Calculated properties

Compound	System	Theory	Remark	Result
Ge(001)-(2×1) with all other surface sites capped by H	reaction SiH2CH3* + H* → SiH2* + CH4(g) (elimination from an adsorbed fragment; the group's CH3 leaves with the other site's H) at neighbouring atoms of two dimers in one row (Ge-SiH2CH3 and Ge-H), 2.56 nm² supercell	r²SCAN+rVV10	not checked against measurements; a lower path may exist; a spin crossing wasn't calculated; a state with two lone dangling bonds may have a lower, spin-polarized form	activation barrier 2.46 eV
a-SiO$_2$ (4.1 OH/nm²)	etch step (*O)SiF3 + CHF3(g) → *OCHF2 + SiF4(g) (CHF3 breaking the last Si-O back bond; once the site has reacted with 2 HF), Si site with initial Si-F bond lengths of 1.56, 1.57 and 1.57 Å and Si-O of 1.60 Å, cleavage of the 1.60 Å bond, 1.45 nm² surface cell	HSE06-D3(BJ)//r²SCAN+rVV10 with a CCSD(T) cluster correction	r2SCAN+rVV10 missed its lab check on barriers; one patch of a glass that a learned potential made; one site of one small amorphous model; the saddle may be that of another motion; the surface is metastable, as it has a lower form	activation barrier (from the adsorbed state) 2.28 eV; transition-state energy (relative to the separated reactants) 2.03 eV; reverse barrier (from the adsorbed products) 2.13 eV; overall barrier (largest rise from any state to a later one, desorption included) 2.28 eV
Si(100)-2×1 with the dangling bond of every dimer atom saturated by one H	etch step (*Si)2(*SiH)Si• + IF5(g) → (*Si)2(*SiH)SiF + IF4(g) (the dangling bond taking F from IF5), cell area 1.18 nm²	HSE06-D3(BJ)//r²SCAN+rVV10	this method missed its lab check on barriers; semilocal DFT tends to lower or remove radicals' barriers	activation barrier (from the adsorbed state) 0.24 eV; transition-state energy (relative to the separated reactants) -0.15 eV
hydroxylated α-Al$_2$O$_3$(0001) with 15.3 bridging OH/nm²	reaction O-H* + O-BCl2* → (O)2BCl* + HCl (later ligand exchange; following O-H* + BCl3 → O-BCl2* + HCl; the grafted B is bonded to one O of the surface), 1.37 nm² supercell	ωB97M-V//r²SCAN+rVV10	r2SCAN+rVV10 missed its lab check on barriers	activation barrier (largest rise from a minimum to a saddle) 0.51 eV; reverse barrier (largest rise from a minimum to a saddle) 0.85 eV